Formula  Space group  Case  Functional  Net moment [μB per atom]
EuPtGe  P213  (001) surface, 9.7 Å film  HISS  2.36